{"compound": "MnCoPd₂", "space_group": "Pmmm", "system": "+1.2% (100) biaxial strain", "method": "PBEsol", "magnetic moment per atom [μB/atom]": 1.60}
{"compound": "CeAu4Si2", "space_group": "Cmmm", "system": "+1.5% biaxial strain in the (100) plane", "method": "PBE", "V/N [Å^3/atom]": 19.4}
{"compound": "TaRhTe4", "system": "sheet", "method": "PBEsol", "calculated band gap E_g [eV]": 0.00}
{"compound": "CuTa₃O₈", "space_group": "Pmmn", "system": "lattice parameters set to NaTa₃O₈ values", "method": "PW91", "calculated lowest direct bandgap [eV]": 0.532}